{"compound": "hexagonal WC", "system": "lanthanum-on-tungsten substitution (La_W), 1 in 18", "method": "r2SCAN+rVV10", "remark": "doubtful: the average over energy may be far from the value at the Fermi level itself, and can even change the other way", "electronic density of states near the Fermi level (within about 0.4 eV) [states/eV per atom]": 0.284}
{"compound": "tetragonal ThNAt", "space_group": "P4/nmm", "system": "free-standing 2D crystal, 2 layers", "method": "r2SCAN+rVV10", "electron effective mass m* [m_e]": 0.55}
{"compound": "VPtSe4", "system": "phosphorus-on-selenium substitution (P_Se) (site 3 of 4) in a sheet, 6.25% P", "method": "r2SCAN", "remark": "doubtful", "IP [eV]": 5.41}
{"compound": "tetragonal Ru6CoCuAl8", "space_group": "P4/mmm", "system": "iron-on-cobalt substitution (Fe_Co), 1 in 4", "method": "PBEsol", "energy of substitution [eV]": 0.43}
{"compound": "NaCl-type AmP (110) surface", "system": "11.9 Å film", "method": "HSE06", "remark": "doubtful: it includes the strain energy of another functional's geometry", "surface energy γ [J/m²]": 0.66}
{"compound": "GaSb", "space_group": "I-4m2", "method": "vdW-DF3-opt2", "electronic density of states near the Fermi level (within about 0.2 eV) [states/eV per atom]": 0.403, "Fermi-surface average of vF [10⁵ m/s]": 11.70}
{"compound": "rhombohedral Fe4Ni (10-11) surface", "space_group": "R-3m", "system": "8.4 Å film", "method": "PBEsol", "surface energy γ [J/m²]": 3.15}
{"compound": "trigonal Li3LaAs2 (10-10) surface", "space_group": "P-3m1", "system": "18.7 Å film", "method": "HSE06", "surface energy γ [J/m²]": 1.14}